CoGePd<sub>5</sub>Si<sub>2</sub> (space group Pm, #6)
functional: PBEsol
volume: 13.7 Å³ per atom

ordered RbCl<sub>0.5</sub>Br<sub>0.5</sub> (space group P4mm, #99)
functional: AM05
mean electron mass: 0.35 electron masses

ordered Hg<sub>0.5</sub>Zn<sub>0.5</sub>S (space group P6<sub>3</sub>mc, #186), +2.4% [11-20] uniaxial strain, lateral dimensions fixed
functional: GLLB-SC
theoretical smallest direct gap: 1.167 eV

CdI2-type Se<sub>2</sub>Sn, +1.2% (0001) biaxial strain
functional: GW (G₀W₀@PBE)
theoretical band gap: 0.65 eV
experimental value: unstrained Se2Sn (trigonal, P-3m1): band gap 0.97 eV (indirect)

F<sub>6</sub>Li<sub>2</sub>Mn (space group P4<sub>2</sub>/mnm, #136)
functional: HSE03
theoretical band gap: 4.74 eV

body-centered cubic Nb
functional: PBE
bulk modulus: 171 GPa
experimental value: bulk modulus 170.2 GPa (298 K, isothermal)

ZrTi4N5 (space group R-3m)
functional: r2SCAN+SOC
remark: doubtful: it includes the strain energy of another functional's geometry
energy of formation: -1.91 eV per atom

TiNb3Ru4 (space group P4/mmm), -3.6% biaxial strain in the (001) plane
functional: PBE
volume: 15.5 Å³ per atom